We ran transition-state theory on ωB97M-V//r2SCAN+rVV10 on the reaction N-H* + Ru(tmm)(CO)3 → N-Ru(CO)3(tmm·H)* (Ru(tmm)(CO)3 = tricarbonyl(trimethylenemethane)ruthenium) at a full inhibitor layer of acetic acid (bound by AcOH + NH2* → C2H3O2* + NH3; 4.3 per nm²), less one molecule per cell, on a-Si3N4 surface bearing 4.3 NH2 groups and 4.3 NH groups per nm² (1.16 nm² supercell, gas pressure 10 Pa) (remark: not checked against measurements; from a constrained structure, not a true saddle; its edge-sharing tetrahedra may be unusually reactive; one patch of a glass that a learned potential made; the slab has a lower form; the true top may be higher; with estimated vibrations) and found that its common logarithm of the forward reaction rate coefficient (per second, from the adsorbed state) at 250 °C is -1.9. We ran transition-state theory on optB88-vdW//r2SCAN+rVV10 on the reaction O-H* + HfCl4 → O-HfCl3* + HCl at a full inhibitor layer of aniline (bound by aniline → C6H6N* + H*; 1.4 per nm²), less one molecule per cell, on a-SiO2 in the dried state (surface concentration of free OH: 1.4/nm²) with Si sites that are strained and exposed (1.45 nm² supercell, gas pressure 10 Pa) (remark: not checked against measurements; one patch of a glass that a learned potential made; the slab has a lower form; with estimated vibrations) and found that its common logarithm of the forward reaction rate coefficient (per second, from the adsorbed state) at 250 °C is 2.4.